AgTi$_4$ (space group No. 139), +4.5% shear, axes [100] and [001]
functional: r2SCAN+rVV10
mean density of states in a window of roughly ±0.2 eV centred on E$_F$: 1.184 states/eV per atom
strain energy: 7.770 meV atom⁻¹
shear stress: 3.352 GPa

PtNi5 (space group P-6m2), on the lattice of CoNi5
functional: PBEsol
mean density of states in a window of roughly ±0.2 eV centred on E$_F$: 1.807 states/eV per atom
spin polarization around the Fermi energy: -80.17 %
largest single-site spin moment (m$_{max}$): 0.683 Bohr magnetons